First-principles data

K2TiSe3 in C2/c by r2SCAN+rVV10 → magnetization M 0.00 μ_B/atom
Li4(BH4)Cl3 in Cc by r2SCAN → max. piezoelectric shear coefficient d_shear 29.4 pC/N, highest piezoelectric coupling k² for thickness-shear vibration 12.1 %
Ta(TeO3)2Cl in R-3m by r2SCAN+rVV10 (remark: without LO-TO splitting) → highest phonon wavenumber at q = 0 (without LO–TO splitting) 1033 1/cm
YRhBi in F-43m by PBE → volume per atom 24.8 Å^3/atom